Computed values

Within r2SCAN, interstitial silver (Ag_i) diffusion in HfB2 [P6/mmm] (remark: not checked against measurements; may not be converged with the cell's size; a lower path may be missing) is found to have a formation energy of the highest transition state for Ag migration, referenced to bulk Ag of 14.80 eV. Within optB86b-vdW on r²SCAN geometries, interstitial silver (Ag_i) diffusion in Hf [P63/mmc] (remark: not checked against measurements) is found to have a formation energy of the highest transition state for Ag migration, referenced to bulk Ag of 3.60 eV.